When a (101̄0)-cut slab of B4 (wurtzite, P63mc) GaN with 6 cationic layers and vacuum on both sides (under +2% biaxial strain, clean surfaces) is calculated with r²SCAN+rVV10 (remark: not checked against measurements), the surface energy (mean of both faces, relative to the equally strained crystal) is 1.95 J/m², the energy relative to the bulk wurtzite (P63mc) phase without strain is 372.5 meV per cation, the energy of the equally strained crystal that it was cut from relative to the bulk wurtzite (P63mc) phase without strain is 24.2 meV per cation and the abs. face-to-face vacuum-level offset is 0.01 eV.
When a free-standing brookite TiO₂(100) slab with 6 cation layers (indexed with a = 9.2 Å, b = 5.4 Å, c = 5.1 Å, clean slab biaxially strained by -2%) is calculated with r²SCAN+rVV10 (remark: not checked against measurements), the surface energy (mean of both faces, relative to the equally strained crystal) is 1.53 J/m² and the abs. face-to-face vacuum-level offset is 0.00 eV.
We ran HSE06 on r²SCAN+rVV10 geometries on a free-standing (100) slab of polar orthorhombic (Pca21) HfO₂ with 8 cation layers (polar c direction, relaxed lateral lattice parameters, as-cut area basis, both faces bare) (remark: not checked against measurements) and found that its surface energy (mean of both faces) is 1.36 J/m², its energy difference E − E_m (m: bulk monoclinic P21/c phase) is 340.0 meV per cation, its ΔE_bulk of the parent phase relative to the m-phase (P21/c) is 72.4 meV per cation and its abs. face-to-face vacuum-level offset is 0.00 eV.
We ran PBEsol on r²SCAN+rVV10 geometries on a free-standing (-101) film of 8 cation layers cut from monoclinic (P21/c) Hf0.5Zr0.5O2 (Hf and Zr in alternate planes, 1×2 cell, bare) (remark: not checked against measurements) and found that its surface energy (mean of both faces) is 1.40 J/m², its energy difference E − E_m (m: bulk monoclinic P21/c phase) is 383.4 meV per cation and its abs. face-to-face vacuum-level offset is 0.00 eV.
We ran HSE06 on r²SCAN+rVV10 geometries on a freestanding ZrO₂ membrane with (1̄01) faces and 8 cation layers, derived from the monoclinic P21/c polymorph (relaxed in-plane lattice parameters, as-cut surface areas, clean surfaces) (remark: not checked against measurements) and found that its surface energy (mean of both faces) is 1.33 J/m², its energy difference E − E_m (m: bulk monoclinic P21/c phase) is 366.1 meV per cation and its abs. face-to-face vacuum-level offset is 0.01 eV.
We ran r²SCAN on r²SCAN+rVV10 geometries on the 4-cation-layer α-Ga₂O₃(0001) slab (corundum, R3̄c) in vacuum (Miller indices referred to a 5.0 × 5.0 × 13.4 Å cell, clean surface) (remark: not checked against measurements) and found that its surface energy (mean of both faces) is 1.26 J/m², its energy relative to the bulk β (C2/m) phase is 453.9 meV per cation, its energy of the crystal that it was cut from relative to the bulk β (C2/m) phase is 28.6 meV per cation and its abs. face-to-face vacuum-level offset is 0.00 eV.
When the (213) surface of WSi2 in I4/mmm (axes: 3.2 × 3.2 × 7.9 Å) is calculated with rev-vdW-DF2 (remark: not checked against measurements), the surface energy is 2.70 J/m².
We ran LDA on r²SCAN+rVV10 geometries on a free-standing (100) film of 5 cation layers cut from body-centred tetragonal (P42/mnm) AlN (indexed on a 5.3 × 5.3 × 3.1 Å cell, bare) (remark: not checked against measurements) and found that its surface energy (mean of both faces) is 1.78 J/m², its total energy minus that of bulk wurtzite (B4, P63mc) is 443.9 meV per cation, its energy of the crystal that it was cut from relative to the bulk wurtzite (P63mc) phase is 81.2 meV per cation and its abs. face-to-face vacuum-level offset is 0.00 eV.
We ran PBEsol on r²SCAN+rVV10 geometries on a free-standing (01-11) film of 8 cation layers cut from hexagonal (P-3m1) La2O3 (Miller indices referred to a 3.9 × 3.9 × 6.1 Å cell, clean surface) (remark: not checked against measurements) and found that its surface energy (mean of both faces) is 0.72 J/m², its energy relative to the bulk hexagonal (P-3m1) phase is 153.9 meV per cation and its abs. face-to-face vacuum-level offset is 0.00 eV.